GGA-PBEsol predicts that AuCu5Sn2 [I4/mmm] has a bulk modulus of 130 GPa.
PET-OMat-S (machine-learned potential) predicts that AuGeBi [P3m1] (remark: doubtful: it relaxed to a cell whose proportions differ from the given one's by over 8%) has a bulk modulus of 45 GPa.